First-principles data

With GGA-PBEsol, we obtain for In3WMn4 (space group P4/mmm) a D_calc of 10.15 g/cm3, a ⟨d_NN⟩ of 2.687 Å, a lattice constant a of 2.999 Å, a unit-cell edge length c of 13.62 Å and an average distance from the Mn site to its first coordination shell of 2.812 Å.

With r²SCAN, we obtain for Mn4P3 (space group C2/m) (under 9 GPa pressure) an electronic DOS in a window of about ±0.4 eV centered on the Fermi energy of 0.465 states/eV per atom, a spin polarisation in the vicinity of the Fermi level of -17.56 % and a largest local spin magnetic moment μ_spin of 2.918 Bohr magnetons.

Calculations on MoFeIr2 (space group P4/mmm) with MACE-MPA-0 (machine-learned potential) yield a second-order elastic constant C44 of 186.0 GPa, a Poisson's ratio (Hill) of 0.246, a polycrystalline P-wave velocity of 5.733 km s⁻¹, an aggregate shear-wave velocity V_S of 3.328 km s⁻¹ and a Debye temperature (elastic) of 457.2 K.

Calculations on Bi3Ba2Au8P (space group Pm) with vdW-DF3-opt2 (remark: doubtful: it includes the strain energy of another functional's geometry) yield a ΔH_f of -0.26 eV per atom.